Simulation summary

Within DFT-PBEsol, tetragonal Ti2RuNi2Si5 in I4mm, no. 107 (I4mm ordering, 56% unlike pairs) is found to have a volume of 12.6 Å³ per atom.